First-principles data

* SnPdNiAu in No. 156, biaxial ε_∥ = +1.2%, (112̄0) plane: PET-MAD-S 1.6 (machine-learned potential) E(ε) − E(0) 2.079 meV/atom, average in-plane stress (tensile positive) 1.446 GPa
* ScLaPbO₄ in No. 107, -1.5% [001] uniaxial strain: PBEsol E(ε) − E(0) 0.529 meV/atom, σ_uniaxial (tensile > 0) -0.750 GPa
* 3C-SiC in F-43m, +3.6% uniaxial strain along [110]: non-SCC DFTB (tight binding) E(ε) − E(0) 16.17 meV/atom, σ_uniaxial (tensile > 0) 12.51 GPa
* zinc silicate-II, ε = +3.6% along [001], all other strain components zero: PBE E(ε) − E(0) 7.615 meV/atom, σ_uniaxial (tensile > 0) 5.548 GPa
* ordered Hf₀.₅Zr₀.₅VSiGe in No. 25, -1.5% [001] uniaxial strain: PBEsol (remark: doubtful) E(ε) − E(0) 0.684 meV/atom
* Pb2GeSe3 in P-3m1, +1% biaxial strain in the (10-10) plane: MACE-MPA-0 (machine-learned potential) E(ε) − E(0) 1.207 meV/atom, average in-plane stress (tensile positive) 0.704 GPa
* ordered Hf₀.₂₅Zr₀.₅Ti₀.₂₅O₂ in No. 82, (001) in-plane biaxial strain of +3%, no out-of-plane cell relaxation: PBEsol E(ε) − E(0) 32.08 meV/atom, average in-plane stress (tensile positive) 15.19 GPa
* HfPdO₃ in No. 148, +1% [0001] uniaxial strain: PET-OMAD-S (machine-learned potential) E(ε) − E(0) 0.376 meV/atom, σ_uniaxial (tensile > 0) 0.956 GPa